Calculations on MnPt₁₂Cu₃ (No. 123) with r²SCAN yield a size of the spin moment per manganese atom with spin-orbit interaction included of 4.03 μB and a spin contribution to the total magnetic moment with SOC of 4.51 μB per formula unit.
With r²SCAN, we obtain for YGa₄ (No. 11) a first-neighbor distance r(Ga–Ga) of 2.39 Å and a dNN(Y–Ga) of 3.08 Å.
With r²SCAN+rVV10, we obtain for Ca₃SnTe₄ (No. 65) a mean atomic volume of 32.2 A^3/atom.
Calculations on Fr₂CuAsS₄ (No. 2) with r²SCAN+rVV10 yield an electric field gradient (EFG) Vzz at copper nuclei of 3.54 ×10²¹ V/m², an EFG asymmetry parameter η at the Cu site of 0.94, an abs(CQ) for Cu of 18.8 MHz, a highest ν_NQR(Cu) of 10.7 MHz, an electric field gradient (EFG) Vzz at arsenic nuclei of 1.81 ×10²¹ V/m² and an EFG asymmetry parameter η at the As site of 0.65.